Formula; Symmetry; Case; Functional; EA [eV]
In₂GaAlO₆ (indium gallium aluminum oxide); R3̄; (112̄0) surface plane, 5.3 Å film; GGA-PBE; 4.9
In₂Ga₂AlP₅ (indium gallium aluminum phosphide); Imm2; (010) surface plane, 6.0 Å film; optB88-vdW; 5.0